crystal & case & method & remark & result \\
\hline
bare monoclinic ZrO2(-111) & F atom (in F3S; bonded to S, and to Zr of the surface; F-S 1.86 Å, F-surface Zr 2.29 Å) of reacted SF4 (split into F3S (on O and Zr) and F (on Zr)), coverage 0.75 per nm² & r²SCAN ΔSCF on r²SCAN+rVV10 geometries & not checked against measurements; other products may be lower & F 1s core-electron binding-energy shift relative to molecular SF4 in the gas phase, F bound to S, mean over 4 atoms -3.45 eV; initial-state effect on the fluorine 1s binding-energy shift with respect to F bound to S in gas-phase SF4, an average over 4 such atoms -1.24 eV; ΔBE_final(F 1s) vs. F bonded to S in gas-phase SF4, averaged over 4 atoms of this kind -2.21 eV \\
F-terminated amorphous HfO2 (6.7 F nm⁻²) & F atom (bonded to Hf of the surface; one of 2 alike) of reacted NF3 (split into NO (with O from the slab, with no bond to the surface) and 3 × F (on Hf)), surface coverage 0.84 nm⁻² & PBEsol ΔSCF on r²SCAN+rVV10 geometries & not checked against measurements; one small patch, and a learned potential made the glass; the surface is metastable, as it has a lower form; other products may be lower & F 1s XPS chemical shift referenced to the F atom bonded to N in the free NF3 molecule -4.76 eV \\